Calculated properties

crystal; space group; system; method; remark; result
La2Pt2Mg; Immm; -; PBEsol; -; "density of states within about 0.2 eV of the Fermi level 0.677 states/eV per atom; shear modulus (Hill average) 29.19 GPa; Young's modulus (Hill average) 78.88 GPa; Poisson's ratio (Hill average) 0.351; longitudinal speed of sound in a polycrystal 3.573 km/s; transverse speed of sound in a polycrystal 1.712 km/s"
W3VCN; Imm2; -; r²SCAN; -; density of states within about 0.2 eV of the Fermi level 0.375 states/eV per atom
Hf3S; R-3c; -; MS1; -; density of states within about 0.2 eV of the Fermi level 0.604 states/eV per atom
TaWGeSi3; P4mm; (100) plane strained biaxially by -1.6%; rev-vdW-DF2; -; density of states within about 0.2 eV of the Fermi level 0.227 states/eV per atom
ZrPt8; I4/mmm; -; PBEsol; -; density of states within about 0.2 eV of the Fermi level 0.912 states/eV per atom
VRu2; Immm; (100) plane strained biaxially by +1.6%; r²SCAN; -; "density of states within about 0.2 eV of the Fermi level 1.297 states/eV per atom; mean Fermi velocity 3.345 10⁵ m/s; energy relative to the unstrained cell 9.497 meV/atom; mean in-plane stress, positive in tension 7.248 GPa"
AuAgIn3Sn; Pmm2; P = 4.5 GPa; r2SCAN+SOC; -; density of states within about 0.2 eV of the Fermi level 0.336 states/eV per atom
Nb3Pt4; I4/mmm; -; optB86b-vdW; -; density of states within about 0.2 eV of the Fermi level 0.642 states/eV per atom
SrAgSi; P63/mmc; keeping the SrCuSi lattice; r²SCAN; doubtful: the average over energy may be far from the value at the Fermi level itself, and can even change the other way; density of states within about 0.2 eV of the Fermi level 0.449 states/eV per atom
NbCu2; I4/mmm; on the lattice of NbNi2; MS2; -; "density of states within about 0.2 eV of the Fermi level 0.645 states/eV per atom; mean Fermi velocity 3.771 10⁵ m/s"
D0a NbNi3; -; (010) plane strained biaxially by -0.8%; PBEsol; -; "density of states within about 0.2 eV of the Fermi level 0.656 states/eV per atom; energy relative to the unstrained cell 2.066 meV/atom; mean in-plane stress, positive in tension -3.510 GPa"
IrPd; P-6m2; -; TM; -; "density of states within about 0.2 eV of the Fermi level 1.700 states/eV per atom; mean Fermi velocity 2.865 10⁵ m/s"